DFT results

At the RPBE//rev-vdW-DF2 level, the NH2* → NH* + H* step on an Mo(110) surface pre-dosed with 12.5 NH per nm² (surface cell area 1.12 nm²) (remark: the layer rearranges into a higher form than its reference, and a lower one may exist; the barrier may be too high, as the path starts above the reactants' lowest state) shows a reverse activation barrier from the separately adsorbed products of 1.36 eV.